Relaxed structures from a DFT study of interstitial Ag at the Lomer edge dislocation in Si (Fd-3m)

They can include metastable forms and reference structures, such as a clean host or a free molecule. Learned potentials proposed many of the starting structures, and made any amorphous part.

The defect in the dipole's cell (AgSi560, charge +3), relaxed in r2SCAN:
561
Lattice="19.118 -19.3038 -1.9265 19.1181 19.3038 1.9234 0 0 15.3992" pbc="T T T"
Si 29.312 -4.585 -0.055
Si 19.21 -17.247 -0.004
Si 21.221 -15.862 -0.004
Si 17.404 -15.832 -0.007
Si 15.895 -11.68 -0.004
Si 19.63 -11.736 -0.005
Si 23.468 -11.729 -0.004
Si 12.127 -11.555 -0.005
Si 25.447 -10.366 -0.005
Si 10.196 -10.289 -0.003
Si 14.053 -10.29 -0.004
Si 17.783 -10.317 -0.005
Si 21.551 -10.342 -0.005
Si 8.269 -6.469 -0.002
Si 12.108 -6.469 -0.003
Si 15.818 -6.305 -0.005
Si 19.522 -6.191 -0.006
Si 23.386 -6.169 -0.006
Si 27.341 -6.039 -0.006
Si 31.283 -6.04 -0.005
Si 10.19 -5.232 -0.002
Si 6.487 -5.017 -0.001
Si 13.894 -5.015 -0.004
Si 17.574 -4.808 -0.005
Si 21.388 -4.803 -0.007
Si 25.279 -4.743 -0.012
Si 33.345 -4.745 -0.01
Si 8.998 -1.238 -0.002
Si 11.377 -1.239 -0.002
Si 5.415 -0.76 -0.001
Si 14.961 -0.759 -0.004
Si 1.55 -0.707 -0.001
Si 18.832 -0.706 -0.005
Si 22.706 -0.667 -0.008
Si 35.919 -0.668 -0.007
Si 26.633 -0.533 -0.021
Si 31.998 -0.532 -0.022
Si 18.867 -18.588 1.923
Si 17.587 -14.482 1.922
Si 21.399 -14.493 1.922
Si 19.536 -13.102 1.921
Si 23.397 -13.131 1.921
Si 15.829 -12.992 1.922
Si 10.191 -9.01 1.922
Si 14.048 -9.007 1.921
Si 17.78 -8.981 1.92
Si 21.548 -8.952 1.921
Si 25.445 -8.933 1.92
Si 29.311 -8.928 1.921
Si 8.26 -7.742 1.924
Si 12.126 -7.742 1.922
Si 15.894 -7.617 1.921
Si 19.625 -7.557 1.92
Si 23.466 -7.568 1.921
Si 27.374 -7.486 1.921
Si 10.187 -3.989 1.923
Si 6.583 -3.718 1.924
Si 13.791 -3.717 1.921
Si 17.369 -3.454 1.919
Si 21.191 -3.437 1.919
Si 25.105 -3.373 1.927
Si 33.52 -3.376 1.929
Si 29.307 -3.219 1.921
Si 8.502 -2.47 1.923
Si 11.874 -2.47 1.923
Si 4.989 -2.09 1.925
Si 15.389 -2.088 1.921
Si 19.184 -2.045 1.922
Si 23.029 -2.016 1.921
Si 35.595 -2.017 1.922
Si 26.943 -1.877 1.915
Si 31.688 -1.873 1.916
Si 7.939 1.901 1.923
Si 12.439 1.901 1.922
Si 3.945 2.026 1.923
Si 16.437 2.024 1.922
Si 20.295 2.054 1.92
Si 24.088 2.11 1.912
Si 34.542 2.113 1.911
Si 27.62 2.497 1.898
Si 31.011 2.499 1.899
Si 10.189 3.118 1.923
Si 6.045 3.35 1.923
Si 14.335 3.347 1.923
Si 18.284 3.439 1.923
Si 22.108 3.468 1.92
Si 25.693 3.731 1.918
Si 32.939 3.733 1.916
Si 29.316 4.004 1.914
Si 8.256 7.487 1.923
Si 12.129 7.486 1.923
Si 16.034 7.572 1.923
Si 19.874 7.564 1.923
Si 23.61 7.622 1.922
Si 27.378 7.749 1.919
Si 10.192 8.929 1.922
Si 14.055 8.936 1.922
Si 17.952 8.958 1.923
Si 21.722 8.984 1.924
Si 25.456 9.013 1.922
Si 23.68 12.996 1.923
Si 16.119 13.132 1.921
Si 19.98 13.109 1.923
Si 18.116 14.498 1.922
Si 21.928 14.492 1.923
Ag 29.324 -0.847 2.786
Si 19.209 -17.247 3.85
Si 21.22 -15.862 3.847
Si 15.895 -11.679 3.847
Si 19.63 -11.736 3.846
Si 23.468 -11.729 3.846
Si 12.126 -11.555 3.847
Si 25.448 -10.366 3.847
Si 10.196 -10.288 3.848
Si 14.052 -10.291 3.846
Si 17.784 -10.316 3.846
Si 21.551 -10.342 3.846
Si 8.269 -6.469 3.848
Si 12.108 -6.469 3.847
Si 15.817 -6.305 3.845
Si 19.521 -6.191 3.846
Si 23.385 -6.171 3.849
Si 10.19 -5.232 3.848
Si 6.487 -5.017 3.85
Si 13.894 -5.015 3.846
Si 17.574 -4.807 3.845
Si 21.387 -4.803 3.847
Si 8.998 -1.238 3.848
Si 11.377 -1.239 3.848
Si 5.417 -0.76 3.849
Si 14.959 -0.759 3.846
Si 1.556 -0.707 3.85
Si 18.826 -0.706 3.846
Si 22.689 -0.669 3.848
Si 35.936 -0.67 3.849
Si 7.545 0.554 3.849
Si 12.832 0.553 3.848
Si 3.61 0.675 3.849
Si 16.772 0.673 3.848
Si 20.641 0.714 3.847
Si 34.162 0.798 3.849
Si 28.079 1.284 3.837
Si 30.556 1.287 3.839
Si 10.191 4.577 3.848
Si 6.17 4.746 3.848
Si 14.212 4.744 3.848
Si 18.103 4.808 3.848
Si 21.919 4.818 3.847
Si 25.608 5.023 3.847
Si 33.019 5.025 3.845
Si 29.314 5.243 3.842
Si 8.23 6.041 3.848
Si 12.151 6.04 3.848
Si 16.104 6.17 3.848
Si 19.97 6.197 3.849
Si 23.68 6.31 3.849
Si 27.393 6.476 3.846
Si 31.237 6.476 3.845
Si 17.956 10.348 3.848
Si 21.722 10.32 3.848
Si 25.452 10.296 3.847
Si 14.059 10.369 3.847
Si 16.038 11.733 3.848
Si 19.878 11.743 3.848
Si 23.61 11.685 3.848
Si 12.13 11.817 3.847
Si 22.126 15.847 3.848
Si 18.311 15.864 3.848
Si 20.318 17.256 3.848
Si 17.404 -15.832 3.85
Si 27.339 -6.05 3.852
Si 31.285 -6.051 3.852
Si 25.278 -4.75 3.858
Si 33.346 -4.752 3.86
Si 29.311 -4.609 3.875
Si 26.579 -0.517 3.86
Si 32.054 -0.515 3.862
Si 24.471 0.794 3.85
Si 18.854 -18.59 5.773
Si 17.588 -14.481 5.775
Si 21.399 -14.493 5.772
Si 19.536 -13.102 5.773
Si 23.397 -13.131 5.772
Si 15.826 -12.995 5.769
Si 10.19 -9.01 5.772
Si 14.047 -9.008 5.771
Si 17.779 -8.981 5.771
Si 21.546 -8.953 5.772
Si 25.444 -8.935 5.774
Si 29.311 -8.928 5.773
Si 8.26 -7.743 5.774
Si 12.126 -7.742 5.772
Si 15.893 -7.617 5.771
Si 19.624 -7.558 5.771
Si 23.464 -7.57 5.774
Si 27.371 -7.489 5.778
Si 10.187 -3.988 5.773
Si 6.582 -3.717 5.774
Si 13.792 -3.716 5.771
Si 17.372 -3.453 5.77
Si 21.201 -3.433 5.77
Si 25.148 -3.34 5.772
Si 33.478 -3.342 5.774
Si 29.314 -3.097 5.761
Si 8.501 -2.47 5.774
Si 11.874 -2.47 5.773
Si 4.987 -2.09 5.774
Si 15.391 -2.088 5.771
Si 19.189 -2.046 5.772
Si 23.044 -2.017 5.773
Si 35.58 -2.018 5.773
Si 27.038 -1.886 5.766
Si 31.59 -1.886 5.767
Si 7.939 1.901 5.774
Si 12.439 1.901 5.773
Si 3.944 2.026 5.774
Si 16.437 2.024 5.773
Si 20.296 2.054 5.773
Si 24.085 2.107 5.783
Si 34.544 2.11 5.783
Si 27.637 2.479 5.806
Si 30.994 2.481 5.809
Si 10.189 3.118 5.773
Si 6.045 3.35 5.773
Si 14.335 3.347 5.774
Si 18.284 3.438 5.774
Si 22.108 3.468 5.777
Si 25.704 3.715 5.767
Si 32.928 3.716 5.765
Si 29.315 4.002 5.769
Si 8.256 7.487 5.773
Si 12.129 7.486 5.773
Si 16.034 7.572 5.773
Si 19.874 7.563 5.774
Si 23.609 7.622 5.772
Si 27.379 7.748 5.771
Si 10.192 8.928 5.774
Si 14.055 8.936 5.773
Si 17.952 8.958 5.774
Si 21.721 8.984 5.774
Si 25.456 9.012 5.772
Si 23.68 12.996 5.773
Si 16.121 13.129 5.776
Si 19.98 13.109 5.774
Si 18.116 14.498 5.775
Si 21.928 14.493 5.774
Si 19.206 -17.248 7.698
Si 21.218 -15.863 7.697
Si 17.394 -15.841 7.696
Si 15.893 -11.683 7.695
Si 19.63 -11.736 7.697
Si 23.468 -11.73 7.697
Si 12.126 -11.558 7.697
Si 25.447 -10.367 7.698
Si 10.196 -10.291 7.697
Si 14.051 -10.292 7.696
Si 17.781 -10.319 7.695
Si 21.55 -10.342 7.697
Si 8.268 -6.469 7.698
Si 12.108 -6.469 7.697
Si 15.818 -6.305 7.695
Si 19.523 -6.19 7.695
Si 23.391 -6.163 7.695
Si 27.348 -6.03 7.693
Si 31.276 -6.031 7.694
Si 10.19 -5.231 7.698
Si 6.486 -5.017 7.7
Si 13.894 -5.015 7.696
Si 17.575 -4.807 7.695
Si 21.391 -4.802 7.695
Si 25.284 -4.738 7.696
Si 33.34 -4.739 7.698
Si 29.313 -4.565 7.692
Si 8.998 -1.238 7.698
Si 11.377 -1.238 7.698
Si 5.414 -0.76 7.699
Si 14.962 -0.759 7.696
Si 1.548 -0.707 7.7
Si 18.834 -0.706 7.696
Si 22.711 -0.667 7.697
Si 35.915 -0.667 7.698
Si 26.652 -0.547 7.698
Si 31.978 -0.547 7.699
Si 7.543 0.553 7.698
Si 12.834 0.552 7.698
Si 3.605 0.674 7.699
Si 16.777 0.673 7.698
Si 20.653 0.712 7.698
Si 24.523 0.766 7.698
Si 34.108 0.767 7.697
Si 28.126 1.228 7.715
Si 30.505 1.228 7.717
Si 10.191 4.577 7.698
Si 6.17 4.746 7.698
Si 14.212 4.744 7.698
Si 18.103 4.808 7.699
Si 21.918 4.819 7.701
Si 25.611 5.017 7.694
Si 33.016 5.019 7.693
Si 29.314 5.239 7.7
Si 8.23 6.041 7.698
Si 12.151 6.04 7.698
Si 16.104 6.17 7.699
Si 19.97 6.198 7.7
Si 23.683 6.307 7.696
Si 27.393 6.473 7.695
Si 31.237 6.473 7.694
Si 17.957 10.347 7.699
Si 21.723 10.32 7.699
Si 25.453 10.295 7.697
Si 14.06 10.367 7.7
Si 16.04 11.731 7.702
Si 19.879 11.742 7.699
Si 23.61 11.684 7.699
Si 12.133 11.814 7.704
Si 22.123 15.848 7.699
Si 18.302 15.868 7.699
Si 20.313 17.256 7.698
Si 18.852 -18.591 9.622
Si 17.585 -14.484 9.619
Si 21.398 -14.494 9.621
Si 19.534 -13.104 9.62
Si 23.396 -13.132 9.621
Si 15.827 -12.994 9.621
Si 10.19 -9.01 9.62
Si 14.048 -9.007 9.62
Si 17.78 -8.98 9.618
Si 21.549 -8.95 9.62
Si 25.448 -8.928 9.62
Si 29.311 -8.922 9.62
Si 8.26 -7.742 9.623
Si 12.126 -7.742 9.621
Si 15.894 -7.617 9.62
Si 19.625 -7.557 9.619
Si 23.467 -7.565 9.62
Si 27.375 -7.478 9.62
Si 10.187 -3.988 9.623
Si 6.582 -3.717 9.624
Si 13.793 -3.716 9.621
Si 17.374 -3.452 9.619
Si 21.205 -3.432 9.619
Si 25.157 -3.341 9.621
Si 33.469 -3.343 9.623
Si 29.314 -3.105 9.616
Si 8.501 -2.47 9.623
Si 11.875 -2.47 9.623
Si 4.986 -2.091 9.624
Si 15.393 -2.088 9.621
Si 19.193 -2.046 9.621
Si 23.052 -2.019 9.621
Si 35.573 -2.02 9.622
Si 27.055 -1.898 9.62
Si 31.573 -1.898 9.62
Si 7.939 1.901 9.623
Si 12.44 1.9 9.622
Si 3.942 2.025 9.624
Si 16.439 2.023 9.622
Si 20.299 2.053 9.621
Si 24.1 2.097 9.621
Si 34.529 2.1 9.621
Si 27.625 2.476 9.628
Si 31.005 2.477 9.629
Si 10.188 3.117 9.623
Si 6.044 3.349 9.623
Si 14.336 3.347 9.623
Si 18.287 3.437 9.623
Si 22.117 3.459 9.623
Si 25.704 3.719 9.621
Si 32.927 3.72 9.619
Si 29.315 3.989 9.621
Si 8.256 7.487 9.623
Si 12.129 7.486 9.623
Si 16.035 7.571 9.624
Si 19.874 7.564 9.624
Si 23.612 7.619 9.621
Si 27.379 7.745 9.621
Si 10.192 8.929 9.624
Si 14.055 8.935 9.625
Si 17.953 8.958 9.625
Si 21.723 8.982 9.623
Si 25.457 9.011 9.622
Si 23.68 12.997 9.623
Si 16.114 13.138 9.623
Si 19.978 13.111 9.623
Si 18.114 14.499 9.624
Si 21.927 14.493 9.623
Si 19.206 -17.249 11.546
Si 21.218 -15.863 11.546
Si 17.398 -15.838 11.543
Si 15.896 -11.678 11.543
Si 19.63 -11.736 11.544
Si 23.469 -11.728 11.545
Si 12.127 -11.555 11.543
Si 25.448 -10.364 11.544
Si 10.196 -10.289 11.546
Si 14.053 -10.29 11.545
Si 17.784 -10.316 11.543
Si 21.551 -10.341 11.544
Si 8.268 -6.469 11.547
Si 12.109 -6.469 11.546
Si 15.818 -6.305 11.544
Si 19.523 -6.19 11.544
Si 23.391 -6.164 11.545
Si 27.348 -6.031 11.545
Si 31.276 -6.032 11.545
Si 10.19 -5.232 11.548
Si 6.487 -5.017 11.549
Si 13.894 -5.015 11.546
Si 17.575 -4.807 11.544
Si 21.391 -4.803 11.544
Si 25.284 -4.739 11.545
Si 33.34 -4.741 11.546
Si 29.313 -4.57 11.539
Si 8.998 -1.238 11.548
Si 11.377 -1.238 11.548
Si 5.413 -0.76 11.549
Si 14.963 -0.759 11.545
Si 1.546 -0.707 11.549
Si 18.835 -0.706 11.545
Si 22.714 -0.666 11.544
Si 35.912 -0.667 11.545
Si 26.658 -0.543 11.541
Si 31.972 -0.544 11.541
Si 7.543 0.553 11.548
Si 12.834 0.552 11.547
Si 3.604 0.673 11.549
Si 16.778 0.672 11.547
Si 20.655 0.712 11.546
Si 24.527 0.765 11.544
Si 34.104 0.767 11.543
Si 28.125 1.238 11.548
Si 30.506 1.238 11.549
Si 10.191 4.577 11.548
Si 6.17 4.746 11.548
Si 14.212 4.744 11.548
Si 18.104 4.807 11.548
Si 21.92 4.816 11.545
Si 25.608 5.019 11.546
Si 33.018 5.021 11.544
Si 29.314 5.234 11.546
Si 8.23 6.041 11.548
Si 12.151 6.039 11.548
Si 16.105 6.169 11.548
Si 19.972 6.195 11.548
Si 23.682 6.308 11.548
Si 27.394 6.471 11.546
Si 31.236 6.471 11.545
Si 17.954 10.35 11.548
Si 21.722 10.32 11.547
Si 25.452 10.296 11.545
Si 14.057 10.373 11.547
Si 16.037 11.736 11.548
Si 19.878 11.743 11.547
Si 23.61 11.685 11.548
Si 12.129 11.825 11.546
Si 22.122 15.848 11.548
Si 18.297 15.869 11.548
Si 20.31 17.255 11.547
Si 18.857 -18.59 13.472
Si 17.589 -14.48 13.467
Si 21.4 -14.492 13.47
Si 19.536 -13.102 13.469
Si 23.397 -13.13 13.47
Si 15.832 -12.99 13.468
Si 10.191 -9.01 13.471
Si 14.048 -9.008 13.47
Si 17.78 -8.981 13.469
Si 21.547 -8.952 13.469
Si 25.446 -8.932 13.47
Si 29.311 -8.925 13.47
Si 8.26 -7.743 13.473
Si 12.126 -7.742 13.471
Si 15.893 -7.617 13.469
Si 19.624 -7.558 13.469
Si 23.465 -7.568 13.468
Si 27.373 -7.483 13.466
Si 10.187 -3.988 13.472
Si 6.582 -3.717 13.474
Si 13.793 -3.716 13.47
Si 17.373 -3.453 13.468
Si 21.204 -3.432 13.468
Si 25.154 -3.34 13.468
Si 33.472 -3.342 13.469
Si 29.314 -3.092 13.453
Si 8.501 -2.471 13.473
Si 11.875 -2.47 13.472
Si 4.986 -2.091 13.474
Si 15.392 -2.088 13.471
Si 19.192 -2.046 13.47
Si 23.05 -2.018 13.468
Si 35.576 -2.019 13.469
Si 27.049 -1.893 13.464
Si 31.579 -1.893 13.465
Si 7.939 1.901 13.473
Si 12.439 1.901 13.472
Si 3.943 2.025 13.473
Si 16.439 2.024 13.471
Si 20.299 2.053 13.47
Si 24.095 2.101 13.463
Si 34.534 2.105 13.462
Si 27.627 2.473 13.469
Si 31.003 2.474 13.47
Si 10.189 3.117 13.472
Si 6.044 3.349 13.472
Si 14.336 3.347 13.473
Si 18.286 3.437 13.473
Si 22.114 3.462 13.471
Si 25.705 3.718 13.472
Si 32.927 3.719 13.47
Si 29.315 3.989 13.472
Si 8.256 7.488 13.472
Si 12.128 7.487 13.472
Si 16.034 7.572 13.472
Si 19.874 7.564 13.471
Si 23.608 7.623 13.469
Si 27.378 7.749 13.467
Si 10.192 8.931 13.471
Si 14.054 8.937 13.471
Si 17.952 8.958 13.472
Si 21.721 8.985 13.472
Si 25.455 9.013 13.47
Si 23.68 12.997 13.473
Si 16.114 13.137 13.473
Si 19.978 13.11 13.472
Si 18.114 14.498 13.472
Si 21.927 14.492 13.473
Si 7.544 0.553 15.398
Si 12.833 0.553 15.397
Si 3.607 0.674 15.398
Si 16.776 0.673 15.397
Si 20.65 0.713 15.396
Si 24.51 0.775 15.389
Si 34.122 0.778 15.387
Si 28.121 1.234 15.397
Si 30.51 1.235 15.398
Si 10.191 4.578 15.397
Si 6.171 4.746 15.397
Si 14.212 4.744 15.397
Si 18.103 4.808 15.397
Si 21.917 4.819 15.393
Si 25.605 5.026 15.39
Si 33.023 5.028 15.388
Si 29.314 5.246 15.388
Si 8.23 6.041 15.397
Si 12.151 6.04 15.396
Si 16.104 6.17 15.397
Si 19.969 6.198 15.396
Si 23.678 6.312 15.395
Si 27.392 6.477 15.393
Si 31.239 6.477 15.393
Si 17.957 10.347 15.397
Si 21.723 10.32 15.398
Si 25.453 10.295 15.395
Si 14.059 10.37 15.397
Si 16.039 11.733 15.395
Si 19.879 11.742 15.397
Si 23.61 11.684 15.398
Si 12.131 11.82 15.393
Si 22.122 15.848 15.397
Si 18.299 15.868 15.397
Si 20.311 17.255 15.397
